Computed values

Crystal  Symmetry  System  Functional  Lattice constant a [Å]  Lattice constant b [Å]  Lattice constant c [Å]  Mean distance from the doped site to its 6 nearest neighbours [Å]  Change in volume per atom [%]
HAlSO₅  C2/c  substitutional Ge on the Al site, 1 in every 4 substituted  r2SCAN meta-GGA  7.248  7.086  7.118  2.067  3.488